DFT results

1. hafnium dioxide in Pca2<sub>1</sub>, No. 29, Ti incorporated on the Hf sublattice, charge -1, spin 1/2, about C1 symmetry, nucleus: Hf with 7 O at 2.05 to 2.29 Å, 3.37 Å from the atom with the most spin: r2SCAN on HSE06 geometries (remark: hardly checked against measurements for such a metal; the electron may be partly the host's own; the isotropic part lacks core polarization) isotropic ¹⁷⁷Hf hyperfine coupling a 6.79 MHz, axial ¹⁷⁷Hf hyperfine coupling b (A∥ = a + 2b) -0.20 MHz